DFT results

At the r2SCAN level, La4 N5 Sr1 (No. 71) shows an average partial charge on strontium by Bader partitioning of 1.44 e, an average partial charge on lanthanum by Bader partitioning of 1.80 e and an average partial charge on nitrogen by Bader partitioning of -1.73 e.
According to r2SCAN, Ba6 Ca1 Sr12 (No. 148) has an average partial charge on barium by Bader partitioning of 0.27 e, an average partial charge on strontium by Bader partitioning of -0.03 e and an average partial charge on calcium by Bader partitioning of -1.23 e.
According to r2SCAN, Zr3AgN (Pm-3m) has an average partial charge on zirconium by Bader partitioning of 1.34 e, an average partial charge on silver by Bader partitioning of -1.90 e and an average partial charge on nitrogen by Bader partitioning of -2.13 e.
At the r2SCAN level, Al12 Ga1 Mg16 (No. 217) shows an average partial charge on magnesium by Bader partitioning of 1.36 e, an average partial charge on gallium by Bader partitioning of -0.43 e and an average partial charge on aluminum by Bader partitioning of -1.78 e.
According to r2SCAN, Ba2Ag(PO4)2 (C2/m) has an average partial charge on silver by Bader partitioning of 1.06 e, an average partial charge on barium by Bader partitioning of 1.69 e, an average partial charge on phosphorus by Bader partitioning of 3.85 e and an average partial charge on oxygen by Bader partitioning of -1.52 e.
At the r2SCAN level, Au7 Ca2 In1 (No. 115) shows an average partial charge on calcium by Bader partitioning of 1.49 e, an average partial charge on gold by Bader partitioning of -0.54 e and an average partial charge on indium by Bader partitioning of 0.76 e.
According to r2SCAN, Bi2 Pd3 Se2 (No. 199) has an average partial charge on palladium by Bader partitioning of -0.18 e, an average partial charge on bismuth by Bader partitioning of 0.63 e and an average partial charge on selenium by Bader partitioning of -0.36 e.
At the r2SCAN+rVV10 level, Cl8 Os1 Rb3 (No. 186) shows an average partial charge on rubidium by Bader partitioning of 0.87 e, an average partial charge on osmium by Bader partitioning of 1.71 e and an average partial charge on chlorine by Bader partitioning of -0.54 e.
According to r2SCAN+rVV10, Bi2 In2 P1 Sr2 (No. 12) has an average partial charge on strontium by Bader partitioning of 1.40 e, an average partial charge on indium by Bader partitioning of 0.16 e, an average partial charge on bismuth by Bader partitioning of -0.76 e and an average partial charge on phosphorus by Bader partitioning of -1.59 e.
At the r2SCAN level, TiW (Cmmm) shows an average partial charge on titanium by Bader partitioning of 1.02 e and an average partial charge on tungsten by Bader partitioning of -1.02 e.
According to r2SCAN, Co2 Ga3 Sc1 (No. 63) has an average partial charge on scandium by Bader partitioning of 1.54 e, an average partial charge on cobalt by Bader partitioning of -0.62 e and an average partial charge on gallium by Bader partitioning of -0.10 e.
At the r2SCAN level, O8 Pb1 Se2 U1 (No. 26) shows an average partial charge on lead by Bader partitioning of 1.54 e, an average partial charge on uranium by Bader partitioning of 3.09 e, an average partial charge on selenium by Bader partitioning of 2.11 e and an average partial charge on oxygen by Bader partitioning of -1.11 e.
According to r2SCAN, As2 Na1 Nb1 O7 (No. 1) has an average partial charge on sodium by Bader partitioning of 0.91 e, an average partial charge on niobium by Bader partitioning of 2.84 e, an average partial charge on arsenic by Bader partitioning of 2.35 e and an average partial charge on oxygen by Bader partitioning of -1.21 e.
At the r2SCAN+rVV10 level, Fr1 H2 Rb1 (No. 123) shows an average partial charge on francium by Bader partitioning of 0.74 e, an average partial charge on rubidium by Bader partitioning of 0.79 e and an average partial charge on hydrogen by Bader partitioning of -0.77 e.
At the r2SCAN level, Fe1 Mo6 Se8 (No. 1) shows an average partial charge on iron by Bader partitioning of 0.85 e, an average partial charge on molybdenum by Bader partitioning of 0.82 e and an average partial charge on selenium by Bader partitioning of -0.72 e.
According to r2SCAN, Fe4 Nb5 Si4 (No. 87) has an average partial charge on niobium by Bader partitioning of 0.87 e, an average partial charge on iron by Bader partitioning of -0.04 e and an average partial charge on silicon by Bader partitioning of -1.06 e.
At the r2SCAN level, WMo (Imma) shows an average partial charge on tungsten by Bader partitioning of -0.08 e and an average partial charge on molybdenum by Bader partitioning of 0.08 e.
At the r2SCAN level, Pd1 Sc1 Sn1 (No. 189) shows an average partial charge on scandium by Bader partitioning of 1.55 e, an average partial charge on palladium by Bader partitioning of -0.94 e and an average partial charge on tin by Bader partitioning of -0.61 e.
At the r2SCAN level, Cu5Si (P-62m) shows an average partial charge on copper by Bader partitioning of -0.01 e and an average partial charge on silicon by Bader partitioning of 0.07 e.
At the r2SCAN+rVV10 level, Bi1 Sc1 Sr1 (No. 139) shows an average partial charge on strontium by Bader partitioning of 1.31 e, an average partial charge on scandium by Bader partitioning of 0.77 e and an average partial charge on bismuth by Bader partitioning of -2.07 e.
According to r2SCAN, In4 La4 Y3 (No. 71) has an average partial charge on lanthanum by Bader partitioning of 0.72 e, an average partial charge on yttrium by Bader partitioning of 1.36 e and an average partial charge on indium by Bader partitioning of -1.73 e.
At the r2SCAN level, Ag1 F6 Pd1 Tl2 (No. 87) shows an average partial charge on thallium by Bader partitioning of 0.90 e, an average partial charge on silver by Bader partitioning of 1.00 e, an average partial charge on palladium by Bader partitioning of 1.45 e and an average partial charge on fluorine by Bader partitioning of -0.71 e.
According to r2SCAN+U, Ac3 Cu1 Mn2 O9 (No. 164) has an average partial charge on copper by Bader partitioning of 1.09 e, an average partial charge on manganese by Bader partitioning of 1.89 e, an average partial charge on actinium by Bader partitioning of 2.29 e and an average partial charge on oxygen by Bader partitioning of -1.31 e.
At the r2SCAN level, Ga2 Lu1 Ru1 (No. 11) shows an average partial charge on lutetium by Bader partitioning of 1.59 e, an average partial charge on ruthenium by Bader partitioning of -1.13 e and an average partial charge on gallium by Bader partitioning of -0.23 e.